BaNb2O6 (barium metaniobate) in No. 12; r2SCAN, of the electrons alone; linear birefringence 0.062; real part of the refractive index 2.024
chalcopyrite lithium indium telluride in No. 122; r2SCAN, of the electrons alone, at long wavelengths; linear birefringence 0.079; real part of the refractive index 2.539
WO(SeO3)2 in No. 1; r2SCAN, of the electrons alone, at long wavelengths; linear birefringence 0.502; real part of the refractive index 2.140
MgNbC2O5 in No. 2; r2SCAN, of the electrons alone, at long wavelengths; linear birefringence 0.351; real part of the refractive index 1.905
elpasolite Rb2NaYF6; HSE06, of the electrons alone, at long wavelengths; linear birefringence 0.000; real part of the refractive index 1.410
SbOI (antimonyl iodide) in No. 62; r2SCAN, of the electrons alone, at long wavelengths; linear birefringence 0.177; real part of the refractive index 2.370
Sr3Zn3As4 in No. 220; r2SCAN, of the electrons alone, at long wavelengths; linear birefringence 0.000; real part of the refractive index 3.860
LiVIrGa in F-43m; r2SCAN, of the electrons alone, at long wavelengths; linear birefringence 0.000; real part of the refractive index 5.540
RbNaZrSe3 in No. 15; r2SCAN, of the electrons alone, at long wavelengths; linear birefringence 0.387; real part of the refractive index 2.207
BiB3O6 in C2; HSE06, of the electrons alone, at long wavelengths; linear birefringence 0.063; real part of the refractive index 1.582
Lu2ZnSe4 in No. 227; r2SCAN, of the electrons alone, at long wavelengths; linear birefringence 0.000; real part of the refractive index 2.631
BiB3S6 in R3; r2SCAN, of the electrons alone, at long wavelengths; linear birefringence 0.522; real part of the refractive index 2.324
Li2ZnCl4 (lithium tetrachlorozincate) in No. 121; r2SCAN, of the electrons alone, at long wavelengths; linear birefringence 0.011; real part of the refractive index 1.616
SiNCl in No. 59; r2SCAN, of the electrons alone; linear birefringence 0.017; real part of the refractive index 1.805
PbSb2Te4 in No. 164; r2SCAN, of the electrons alone, at long wavelengths; linear birefringence 1.892; real part of the refractive index 4.702
Cs2KBiBr6 in No. 14; r2SCAN, of the electrons alone; linear birefringence 0.019; real part of the refractive index 1.772